{"formula": "CsLiCd3O4", "sg": "Cm", "case": "neutral V_{Cd} center (site 1 of 3), 27 atoms/cell", "xc": "DFT (r2SCAN)", "cell spin magnetic moment [Bohr magnetons]": 2, "maximum site-projected spin moment [Bohr magnetons]": 0.798}
{"formula": "Ti2Co3Ir2Pt", "sg": "C2/m", "xc": "SOGGA", "compression modulus [GPa]": 280}
{"formula": "Pd2Te", "case": "(001) film, about 12 Å thick, with Ag for the outermost Pd", "xc": "DFT (PBEsol)", "average DOS within approximately ±0.2 eV of the Fermi level [states/eV per atom]": 0.507}
{"formula": "In6Ga2TeSe7", "case": "2D sheet", "xc": "r2SCAN-L", "remark": "doubtful", "electron affinity [eV]": 4.10}
{"formula": "TlAu3O6", "sg": "C2/m", "case": "2D sheet, 2-layer-thick film", "xc": "HSE06+D3", "electron affinity [eV]": 4.64}
{"formula": "Mg2B(11-20)", "sg": "P-3m1", "case": "thickness t = 9.4 Å", "xc": "DFT (PBEsol)", "vacuum work function [eV]": 3.82}
{"formula": "HfZrTiS6", "sg": "P3m1", "case": "Sb_{S} center (site 6 of 6), sublattice concentration 1/24", "xc": "r2SCAN+D3(BJ)", "a [Å]": 3.591, "lattice constant c [Å]": 17.48, "mean distance between the dopant and its 3 nearest neighbours [Å]": 2.827, "volume change per atom [%]": 1.077}
{"formula": "In3GaN2As2(010)", "sg": "Cm", "case": "thickness t = 3.8 Å", "xc": "r2SCAN+D4", "remark": "doubtful: it includes the strain energy of another functional's geometry", "surface energy per unit area [J m⁻²]": 0.60}
{"formula": "SrMgPd2Ga", "sg": "I-4m2", "case": "Al_{Ga} center, sublattice concentration 1/5", "xc": "DFT (r2SCAN)", "a [Å]": 4.251, "lattice constant c [Å]": 11.56, "mean distance between the dopant and its 4 nearest neighbours [Å]": 2.571, "volume change per atom [%]": 0.070}
{"formula": "RhNi3(100)", "sg": "I4/mmm", "case": "thickness t = 7.1 Å", "xc": "DFT (PBEsol)", "surface energy per unit area [J m⁻²]": 2.64}
{"formula": "Ca4Ag3AuPb8", "sg": "I-42m", "xc": "DFT-LDA", "average DOS within approximately ±0.4 eV of the Fermi level [states/eV per atom]": 0.475}
{"formula": "In8Te3Se2S3", "sg": "Cm", "xc": "DFT (r2SCAN)", "average DOS within approximately ±0.4 eV of the Fermi level [states/eV per atom]": 0.363}